DFT results

We ran r²SCAN+rVV10 on Pt (001)/LaInO₃ (100) (remark: this method failed a lab check: a work of adhesion's change between two substrates) and found that its work of separation is 1.85 J/m², its work of adhesion (limited to the metal's work of cohesion) is 1.85 J/m² and its equilibrium wetting angle θ_eq is 105 deg.

We ran r²SCAN+rVV10 on P-6m2 TaN(11-20) on Cmcm TiSi2(010) and found that its work of separation is 3.60 J/m², its smallest cross-interface atomic separation is 1.81 angstrom and its work function of the film minus that of the substrate is 0.81 eV.

We ran r²SCAN+rVV10 on Fm-3m NbN(100) on Fd-3m LiGa(111) and found that its work of separation is 1.41 J/m², its smallest cross-interface atomic separation is 1.89 angstrom and its work function of the film minus that of the substrate is -0.08 eV.

We ran DFT (r2SCAN) on a-SiO₂/largely crystalline HfO₂ with a mixed AgO_x–BO_x layer (75% Ag, 25% B) (remark: a learned potential made the glass) and found that its threshold voltage shift ΔV_th is -0.777 V, its added thickness is 1.978 angstrom and its E_form per cation w.r.t. crystalline oxide is -0.004 eV.

We ran r²SCAN with HSE06 band edges on α-FeSi₂ on Si (111), with interfacial In (remark: this method failed its lab check) and found that its Schottky barrier Φ_n is 0.67 eV and its Schottky barrier Φ_p is 0.45 eV.

We ran DFT (r2SCAN) on HfSi₂ on Ge (110) and found that its energy per unit interface area is 0.84 J/m².

We ran r²SCAN+rVV10 with HSE06 band edges on P-4m2 InGaP2(100) [zincblende (110)] on Ibam SiSe2(010) and found that its valence band offset ΔE_v (positive if lower in the substrate) is 1.07 eV and its conduction band offset ΔE_c (positive if lower in the substrate) is 0.19 eV.

We ran r²SCAN+rVV10 on rhombohedral NiS (112̄0) grown on B1 MgO (100) and found that its smallest cross-interface atomic separation is 2.72 angstrom and its interface dipole barrier is 0.63 eV.

When cubic FeRh (110) grown on cubic TmAu (110) is calculated with r²SCAN+rVV10, the work of separation is 3.28 J/m², the smallest cross-interface atomic separation is 2.69 angstrom and the work function of the film minus that of the substrate is 1.17 eV.

We ran r²SCAN+rVV10 on cubic CeO₂ (111) grown on α-Bi₂Ti₄O₁₁ (201) and found that its work of separation is 1.07 J/m², its smallest cross-interface atomic separation is 1.92 angstrom and its interface dipole barrier is -0.75 eV.

We ran DFT (r2SCAN) on ZrNi₂Ga on CdSe (0001) and found that its energy per unit interface area is -0.42 J/m².

When cubic CsH (100) grown on rhombohedral BaTiF₆ (112̄0) is calculated with r²SCAN+rVV10, the work of separation is 0.20 J/m², the smallest cross-interface atomic separation is 2.99 angstrom and the interface dipole barrier is -1.24 eV.

When Fm-3m PbS(100) on P42/mnm MgTa2O6(100) is calculated with r²SCAN+rVV10 with HSE06 band edges, the valence band offset ΔE_v (positive if lower in the substrate) is 3.28 eV.

When Rh (001)/PtCoO₂ (011̄2) is calculated with r²SCAN+rVV10, the work of separation is 3.03 J/m², the work of adhesion (limited to the metal's work of cohesion) is 3.03 J/m², the equilibrium wetting angle θ_eq is 91 deg and the equilibrium interface separation d_eq is 1.77 angstrom.

We ran DFT (r2SCAN) on the largely disordered Sr₃Mo/amorphous HfSiO₄ interface, with 7 interfacial O atoms per nm² (remark: a learned potential made the glass; this method failed its lab check) and found that its EWF is 3.557 eV.

When rhombohedral Ti₅Al₂C₃ (0001) grown on TiO₂ (112) (I4₁/amd) is calculated with r²SCAN+rVV10, the smallest cross-interface atomic separation is 2.04 angstrom and the interface dipole barrier is -0.76 eV.

We ran r²SCAN with HSE06 band edges on ScCu on GaN (0001) (remark: this method failed its lab check) and found that its Schottky barrier Φ_n is 0.59 eV and its Schottky barrier Φ_p is 2.56 eV.

We ran DFT (r2SCAN) on Pb on ZnO (0001) and found that its energy per unit interface area is 0.86 J/m².

When Ag (001)/NaF (110) is calculated with r²SCAN+rVV10 with HSE06 band edges, the Schottky barrier Φ_n is 3.69 eV.

We ran r²SCAN+rVV10 with HSE06 band edges on β-BaO₂H₂ (001) covered by tetragonal CoSn₂ (101) (remark: this method failed a lab check: a barrier's change between two metals on one substrate) and found that its Schottky barrier Φ_n is 3.10 eV and its Schottky barrier Φ_p is 3.38 eV.

We ran r²SCAN+rVV10 on Pm-3m LaAlO3(110), distorted by relaxation, on Fm-3m Ir(110) (remark: an idealized interface; this method failed its lab check) and found that its inverse areal capacitance of the interface with ions held fixed is -0.1 m²/F and its ΔEOT in the optical (ion-clamped) limit is 0.0 angstrom.

When Hf₅Sn₃ on α-Ga₂O₃ (0001) is calculated with DFT (r2SCAN), the energy per unit interface area is -4.18 J/m².

We ran HSE06 with spin–orbit coupling on the Al₀.₃₇₅Ga₀.₆₂₅As₀.₄₃₇₅P₀.₅₆₂₅/GaAs₁₋ₓPₓ (x = 0.4375) heterojunction on GaAs₀.₅₆₂₅P₀.₄₃₇₅(001) and found that its conduction band offset ΔE_c (positive if lower in the first layer) is 0.187 eV, its valence band offset ΔE_v (positive if lower in the second layer) is -0.271 eV, its calculated energy gap of the first layer is 2.008 eV and its calculated energy gap of the second layer is 1.924 eV.

We ran HSE06 with spin–orbit coupling on the HgₓMg₁₋ₓSe (x = 0.375)/Hg₀.₂₅Mg₀.₇₅S₀.₃₁₂₅Se₀.₆₈₇₅ heterojunction on InP(001) and found that its conduction band offset ΔE_c (positive if lower in the first layer) is 0.303 eV, its valence band offset ΔE_v (positive if lower in the second layer) is 0.370 eV, its calculated energy gap of the first layer is 1.692 eV and its calculated energy gap of the second layer is 2.365 eV.